{"compound": "alpha-AlAsO4", "method": "G0W0@r²SCAN (with r²SCAN's spin-orbit coupling added)", "calculated minimum direct band gap (G0W0+SOC) [eV]": 8.08, "calculated E_g,dir − E_g (G0W0+SOC) [eV]": 0.07}